First-principles data

formula  space group  case  experiment  functional  remark  result
CuCa₂SrF₈  P1̄, No. 2  neutral Cu self-interstitial, 36-atom simulation cell  -  DFT-PBEsol  -  theoretical largest gap near E_F 2.296 eV; theoretical gap between the highest occupied and lowest unoccupied levels 0.016 eV
(100) SnKH surface  Ama2, No. 40  slab thickness = 11.7 Å  -  DFT-PBEsol  -  theoretical direct gap E_g,dir 0.453 eV
Co₂Sc₂Si  C2/m, No. 12  neutral Si vacancy, 35-atom simulation cell  -  DFT-HSE06  -  density of states within about 0.4 eV of the Fermi energy 0.566 states/eV per atom
InCaN  -  slab model of the (100) surface, film thickness ~11 Å, plane indexed on the ordered lattice  -  DFT-r2SCAN  -  density of states within about 0.2 eV of the Fermi energy 0.158 states/eV per atom
bct Sn  I4/mmm  (101) surface, 15.4 Å film  Sn (phase not stated): mean surface energy 0.685 J/m² (at high temperature, zero creep)  r2SCAN+SOC  -  surface energy σ 0.35 J/m^2
(110) AlGa₂N₃ surface  C222₁, No. 20  slab thickness = 4.2 Å  -  MACE-MPA-0+D3(BJ) (machine-learned potential)  -  surface energy σ 3.11 J/m^2
(100) orthorhombic magnesium tin nitride surface  -  slab thickness = 11.8 Å  -  DFT-HSE06  -  mean nearest-neighbor separation 2.013 Å; slab thickness d between the centres of the outermost atoms 9.864 Å; shortest interatomic distance d_min 1.957 Å
Ni₂ZrMg  -  slab model of the (010) surface, film thickness ~10 Å, plane indexed on the ordered lattice  -  DFT-r2SCAN  -  work function φ 3.77 eV
(112̄0) Al₃GaN₃As surface  P3m1, No. 156  slab thickness = 6.5 Å  -  PET-OMAD-S (machine-learned potential)  -  surface energy σ 0.85 J/m^2
(110) Ni₄Sc₅Mg surface  P4/mmm, No. 123  slab thickness = 6.7 Å  -  DFT-PBEsol  doubtful  density of states within about 0.2 eV of the Fermi energy 0.737 states/eV per atom
Cd3Hg2S5  Imm2  (010) surface, 10.3 Å film  -  DFT-r2SCAN  -  ionization potential 6.13 eV
ScTi2PtN  I4/mcm  (100) surface, 8.5 Å film  -  DFT-PBEsol  -  surface energy σ 2.19 J/m^2